First-principles data

W4O10(PO4) [P212121]
functional: r²SCAN
magnetization M: 0.00 μ_B/atom